First-principles data

r2SCAN meta-GGA run on SnGaRh4Sc2 [#166] finished: abs(C_Q) for Ga = 4.83 MHz, max. NQR freq. (Ga) = 2.42 MHz, V_zz at the Sn nucleus = 1.18 ×10²¹ V/m², EFG asymmetry (Sn) = 0.00